The (0001) I1 intrinsic stacking fault in In1 N1 (No. 186) (2×10²⁰ e⁻/cm³ in the conduction band) was studied in PBEsol on r2SCAN geometries (remark: not checked against measurements), where its fault energy equals 32.9 mJ/m².
Within ωB97M-V//PBE0-D3(BJ), gaseous V(iPr)4 is found to have a ground-state spin multiplicity of 2.